Computed values

HSE06 predicts that a Ge atom (bonded to 3 O at 1.78 to 1.84 Å and 1 Ge at 2.62 Å; 1.6 Å from the defect's centre; 3.9 Å into the amorphous GeO2 from the interface) at an O vacancy (charge 0; 2.6 Å into the amorphous GeO2 from the interface) in a stack of GeO2 on Ge(001) (remark: one small model of the interface) has an intrinsic-atomic-orbital (IAO) charge of Ge (ground state) of 1.28 e.